Crystal & Symmetry & Case & Method & Remark & Formation energy per atom [eV/atom] \\
\hline
LaAuPt2 & Cmcm & - & PET-MAD-S 1.6 (machine-learned potential) & - & -0.81 \\
Cu$_2$PbCaAs$_2$F$_2$ & Imma & - & PET-MAD-S 1.6 (machine-learned potential) & - & -1.44 \\
Pd$_2$LaBaP$_2$ & P$\bar{3}$m1 & - & r2SCAN-L & doubtful: it includes the strain energy of another functional's geometry & -1.22 \\
Tl2HgSe2 & Pbam & - & hybrid DFT (HSE06) & - & -0.34 \\
Cr$_8$BC$_3$ & P422 & - & DFT-PBEsol & - & -0.14 \\
HfTiAuN & Cmcm & - & rev-vdW-DF2 & doubtful: it includes the strain energy of another functional's geometry & -1.34 \\
Zn$_2$AuNi$_3$ & P4/mmm & - & DFT (r2SCAN) & - & -0.13 \\
Nb2Ta3Al & R-3m & - & PET-MAD-S 1.6 (machine-learned potential) & - & 0.03 \\
Al$_5$Ga & P$\bar{3}$m1 & - & DFT (r2SCAN) & - & 0.03 \\
YLu3W4N12 & C2 & - & SevenNet-l3i5 (machine-learned potential) & - & -1.06 \\
SrCa3Pd4 & P4/mmm & - & DFT (r2SCAN) & - & -0.62 \\
SnRh & P6$_3$/mmc & - & MS-B86bl & doubtful: it includes the strain energy of another functional's geometry & -0.50 \\
TiHf$_2$Se$_4$Te$_2$ & Cm & 2D sheet, 1L & r2SCAN+rVV10 & doubtful: it includes the strain energy of another functional's geometry & -1.20 \\
Th2NAsO & P2/m & - & DFT-PBEsol & - & -2.32 \\
Pb$_2$Ge$_5$Se$_5$Te$_2$ & Imm2 & - & DFT-PBEsol & - & -0.23 \\
Sn$_4$GaAl$_3$Te$_4$ & Pm & - & rVV10 & - & -0.19 \\